{"formula": "tetragonal Nb₄NiGe", "sg": "P4/mcc, No. 124", "xc": "DFT-r2SCAN", "electrical resistivity due to phonon scattering at 300 K in the direction of highest conductivity (r²SCAN plus any spin-orbit coupling correction) [μΩ-cm]": 73.55}
{"formula": "MgAg6Sn", "sg": "P4/mmm", "xc": "DFT-r2SCAN", "shear modulus [GPa]": 23, "elastic modulus [GPa]": 63}
{"formula": "Ca2Ga2O5", "sg": "Pbca", "case": "temperature: 300", "xc": "DFT-PBEsol", "κl,avg (300 K, isotopically pure, BTE, PBEsol) [W m-1 K-1]": 2.22, "τ_4ph⁻¹/τ_tot⁻¹ of heat-carrying modes (300 K, BTE, PBEsol) [%]": 13.0, "mean free path at which the normalised cumulative κph reaches 0.5 at 300 K in PBEsol BTE calculations [nm]": 22.5}
{"formula": "Ca5Al6O14", "sg": "Cmc21", "lab value": "density 3067 kg/m³ (X-ray density)", "xc": "DFT-r2SCAN", "volumetric mass density [g/cm3]": 3.06, "E_hull (compound itself excluded from the hull) [meV/atom]": 0, "energy of cohesion [eV per atom]": 6.18}
{"formula": "tetragonal LaMgBi₂", "sg": "P4/nmm, No. 129", "xc": "Meep, on r²SCAN+rVV10", "WGP ER (λ = 248 nm) [dB]": 24.0, "wire grid polarizer transmission (248 nm) [%]": 51}
{"formula": "orthorhombic RbAg₂AsS₄", "sg": "I222, No. 23", "xc": "r²SCANh", "formation energy [eV per atom]": -0.5}
{"formula": "orthorhombic NaLiTe", "sg": "Pnma, No. 62", "xc": "vdW-DF-cx", "formation energy [eV per atom]": -1.0}
{"formula": "BiInTe", "sg": "Pnma", "case": "(101) surface", "xc": "r²SCAN+rVV10", "surface formation energy [J/m^2]": 0.5}